DFT results

| Compound | Symmetry | Case | Method | Remark | Formation enthalpy [eV atom⁻¹] |
|---|---|---|---|---|---|
| VNi5Co4 | P4/mmm | - | PET-OMat-S (machine-learned potential) | - | 0.1 |
| GeSiS2Se2 | P1 | P1 order with 58% unlike pairs | rVV10 | doubtful: it includes the strain energy of another functional's geometry | -0.4 |
| TiWO5 | Pmn21 | - | RPBE | - | -2.4 |
| BiAlO$_3$ | Imma | - | LAK | doubtful: it includes the strain energy of another functional's geometry | -2.3 |
| SnGeSi | Imma | - | r²SCAN | doubtful: it includes the strain energy of another functional's geometry | 0.1 |
| Mg$_2$HgIn$_2$Si | Pm | - | MACE-MPA-0 (machine-learned potential) | - | 0.0 |
| PtCoOSe | R3m | - | PBE | - | -0.3 |
| SnGe$_2$ | P6/mmm | - | MACE-MPA-0 (machine-learned potential) | - | 0.2 |
| HfVS$_4$ | P$\bar{6}$m2 | - | PET-OMat-S (machine-learned potential) | doubtful: it includes the strain energy of another functional's geometry | -1.0 |
| Y$_3$Sc$_3$InN$_7$ | R3m | - | PBE | - | -1.5 |
| ScGa$_2$N$_3$ | Imm2 | - | PBEsol | - | -0.9 |
| ordered InP$_{0.5}$Sb$_{0.5}$ | R3m | - | PET-MAD-S 1.6 (machine-learned potential) | - | -0.2 |